Simulation summary

CCSD(T)//ωB97X-D3(BJ) predicts that the bimolecular gas-phase insertion step GeH$_{2}$ + TaCl$_{5}$ → Ta(GeH$_{2}$Cl)Cl$_{4}$ (remark: the same calculation in ωB97M-V missed its lab check on transition metals' reaction enthalpies; the bond is only partly broken in the product) has a reaction enthalpy at 298 K of -150.7 kJ/mol.